- LiAgI2 in P4/nmm, tetragonal: r2SCAN density 5.42 g/cm³, energy above competing phases 37 meV/atom, cohesive energy 2.55 eV/atom
- MgMnF4 in I41md, tetragonal: r²SCAN+U density 3.58 g/cm³, energy above competing phases 11 meV/atom
- NaSnCl3 in R3c, rhombohedral: r²SCAN+rVV10 density 2.91 g/cm³, energy above competing phases 31 meV/atom, cohesive energy 3.27 eV/atom
- NaAcSiSe4 in P21, monoclinic: r²SCAN+rVV10 density 5.07 g/cm³, energy above competing phases -7 meV/atom, cohesive energy 4.36 eV/atom
- NaBi(IO3)4 in P1, triclinic: PBE density 4.97 g/cm³, cohesive energy 3.14 eV/atom
- NbVNi in R-3m, rhombohedral: r2SCAN density 8.08 g/cm³, energy above competing phases 0 meV/atom, cohesive energy 5.43 eV/atom, states at Fermi level 0.90 per eV per atom
- Na4(O2)(OH)2 in Cmce, orthorhombic: r²SCAN+rVV10 density 2.37 g/cm³, energy above competing phases 24 meV/atom, cohesive energy 3.41 eV/atom
- NiScTaO5 in Cmc21, orthorhombic: PBE density 5.95 g/cm³, energy above competing phases 114 meV/atom, cohesive energy 6.56 eV/atom
- MnRh2Se4 in Cm, monoclinic: r²SCAN+rVV10 density 7.39 g/cm³, energy above competing phases 45 meV/atom, cohesive energy 4.30 eV/atom
- CsMn2Be2As3 in P4mm: r²SCAN+rVV10 density 4.86 g/cm³, energy above competing phases 39 meV/atom, cohesive energy 3.52 eV/atom
- quadruple perovskite YMn3Al4O12: r²SCAN+U density 4.98 g/cm³, energy above competing phases 2 meV/atom
- ZrHgGeTe in P4/nmm, tetragonal: r2SCAN density 8.02 g/cm³, energy above competing phases 12 meV/atom, cohesive energy 3.73 eV/atom, states at Fermi level 0.19 per eV per atom